{"compound": "tetragonal VTa", "space_group": "No. 129", "system": "on the lattice of VW", "method": "r²SCAN", "in-plane ρλ product [10⁻¹⁶ Ω m²]": 4.260, "c-axis resistivity scaling figure of merit (ρ_0λ) [10⁻¹⁶ Ω m²]": 4.335}